Computed values

cubic PrPdSb in F$\bar{4}$3m, No. 216 / r2SCAN meta-GGA / mean atomic volume: 25.8 Å^3/atom